formula; system; method; surface energy [J/m²]
L12 TiRh3; (100)-oriented surface; r²SCAN; 2.59